Calculated properties

compound & case & functional & remark & result \\
\hline
an uncharged 180° domain wall in an SnS-type monolayer of GeS & at +4% strain along the armchair axis with the other axis held, started on a row with an upper metal, two walls per 6 cells & LDA & not checked against measurements; the wall may be at a saddle, and functionals differ widely & domain wall energy (negative if stripe domains are favored) 88.10 meV/Å; maximum polar displacement within a domain as a fraction of the single-domain value 0.97 \\
an uncharged 180° domain wall in an SnS-type monolayer of SiS & started between two rows, two walls per 10 cells & PBEsol & not checked against measurements; the wall may be at a saddle, and functionals differ widely & domain wall energy (negative if stripe domains are favored) 193.18 meV/Å; wall width (steepest-slope definition, between rows) 4.4 Å; maximum polar displacement within a domain as a fraction of the single-domain value 1.01 \\
an uncharged 180° domain wall in an NbOI2-type monolayer of NbOF2 & started within a pair of chains, two walls per 2 cells & r2SCAN+rVV10 & not checked against measurements; the wall may be at a saddle, and functionals differ widely & domain wall energy (negative if stripe domains are favored) -1.31 meV/Å; maximum polar displacement within a domain as a fraction of the single-domain value 1.08 \\